Computed values

At the r2SCAN+rVV10 level, orthorhombic CsScSe2O6 (space group Pnma) shows a net magnetic moment μ of 0.00 μB per atom.

According to r2SCAN, tetragonal InNb3Zr2 (space group P4/mmm) has a net magnetic moment μ of 0.00 μB per atom.